Computed values

According to r²SCAN+rVV10, amorphous Ge49S37Se14 (remark: a learned potential made the glass; this method failed its lab check; its conductivities tend to be low) has a Allen-Feldman thermal conductivity (100 K) of 0.197 W/(m K), a Allen-Feldman thermal conductivity (150 K) of 0.218 W/(m K), a Allen-Feldman thermal conductivity (200 K) of 0.227 W/(m K), a Allen-Feldman thermal conductivity (250 K) of 0.232 W/(m K), a Allen-Feldman thermal conductivity (400 K) of 0.238 W/(m K) and a Allen-Feldman thermal conductivity (500 K) of 0.239 W/(m K).